Calculated properties

α-cristobalite SiO₂(101) at a single-silanol coverage of 4.9 groups/nm², etch step (*O)2SiF2 + PF5(g) → (*O)SiF3 + *OPF4 (PF5 breaking the Si-O back bond; once the site has reacted with 1 HF), lateral cell size: 1.63 nm²
functional: r2SCAN+rVV10
slab HOMO energy vs. vacuum before the reaction step: -8.20 eV
energy of the lowest unoccupied state of the initial slab, referenced to vacuum: -1.59 eV
change in surface-normal dipole per cell at the TS vs. the pre-reaction surface (outward positive): -0.37 e Å

Si(100)-(2×1), with one F on each dimer atom, etch step (*Si)2(*SiF)SiF + H2O(g) → (*Si)2SiF(OH) + *SiHF (H2O breaking the Si-Si dimer bond), 1.18 nm² cell
functional: r2SCAN+rVV10
remark: its k-points omit Γ, so the gap may be too wide
slab HOMO energy vs. vacuum before the reaction step: -6.77 eV
energy of the lowest unoccupied state of the initial slab, referenced to vacuum: -5.34 eV

β-Si3N4(0001) with 6.0 NH2 and 6.0 NH per nm², etch step (*N)2TiF2 + H2O(g) → (*N)TiF2(OH) + *NH (H2O breaking the Ti-N back bond; once the site has reacted with 1 HF; Ti in place of the reacting Si atom; the site also has a dative bond to *NH2), 1.50 nm² cell
functional: r2SCAN+rVV10
slab HOMO energy vs. vacuum before the reaction step: -4.66 eV
energy of the lowest unoccupied state of the initial slab, referenced to vacuum: -2.15 eV
change in surface-normal dipole per cell at the TS vs. the pre-reaction surface (outward positive): 0.03 e Å